First-principles data

ScCuO2 in P-421m | PBEsol (remark: doubtful) | static permittivity: 32